{"formula": "Ru5Ni", "sg": "P-6m2, hexagonal", "xc": "LDA", "electronic DOS in a window of about ±0.2 eV centered on the Fermi energy [states/eV per atom]": 0.933}
{"formula": "LuZrPd2Sb2", "sg": "P-3m1", "case": "on the lattice of LaZrPd2Sb2", "xc": "PBEsol", "electronic DOS in a window of about ±0.2 eV centered on the Fermi energy [states/eV per atom]": 0.616}
{"formula": "Pd3AgCu2", "sg": "P-3m1, trigonal", "xc": "r²SCAN+D3(BJ)", "electronic DOS in a window of about ±0.2 eV centered on the Fermi energy [states/eV per atom]": 0.433}
{"formula": "InGdPtGe2", "sg": "I-4m2, tetragonal", "xc": "HSE06", "electronic DOS in a window of about ±0.2 eV centered on the Fermi energy [states/eV per atom]": 0.436, "spin polarization around the Fermi energy [%]": -4.82, "highest spin moment of any atom [Bohr magnetons]": 7.161}